With r2SCAN+rVV10, we obtain for the reaction O-V(NMe2)3* + H2O + H2O → O-V(NMe2)2(OH)* + HNMe2 + H2O (co-reactant's ligand exchange; following O-H* + V(NMe2)4 → O-V(NMe2)3* + HNMe2; the grafted V is bonded to one O of the surface) on α-cristobalite SiO2(101) with 4.9 single silanols per nm² (1.63 nm² cell) (remark: not checked against measurements; the reference surface isn't in its lowest form; the reference surface relaxed to a lower form) an E_coads of both molecules before reaction, negative = bound of -0.61 eV, an E_rxn (separated products vs. separated reactants) of -0.10 eV, a reaction energy at the most stable site found, from separated reactants to separated products of -0.38 eV, a reaction energy from separated reactants to adsorbed products, before desorption of -1.25 eV and an energy change on desorption of both gaseous reaction products of 1.15 eV.